Computed values

compound & case & method & remark & lower limit of log10 of the uptake rate on bare Ge over that on SiO2 (500 °C) & lower limit of log10 of the uptake rate on bare Ge over that on SiO2 (600 °C) & upper limit of log10 of the uptake rate on bare Ge over that on SiO2 (500 °C) & upper limit of log10 of the uptake rate on bare Ge over that on SiO2 (600 °C) \\
\hline
bare Ge(100), with buckled dimers (p(2×2)) versus amorphous SiO2 with 4.1 OH per nm² & initial uptake of SiCl4 with no inhibitor, precursor at 10 Pa & transition-state theory on r2SCAN+rVV10 (no better than guessing on published processes) & this method missed its lab check on sticking probabilities; first steps on ideal surfaces, not a film's selectivity; one patch of a glass that a learned potential made; the limits are for a further step that takes 1 s or no time; the reference surface relaxed to a lower form; the slab has a lower form; this approach missed its lab check on selectivity; uptake on bare Ge may be too low & 2.9 & 1.3 & 4.7 & 4.4 \\